Simulation summary

[HISS] Mg4La2PtAg (Amm2), (010) surface, 4.4 Å film: WF = 3.11 eV